First-principles data

* barium monoferrite (BaFe2S4) in I4/m: HSE06 birefringence Δn (λ = 193 nm, HSE06 bands) 0.485, index of refraction at λ = 193 nm (HSE06) 1.94
* La2MgTiO6 in P21/c: HSE06 birefringence Δn (λ = 193 nm, HSE06 bands) 0.081, index of refraction at λ = 193 nm (HSE06) 2.39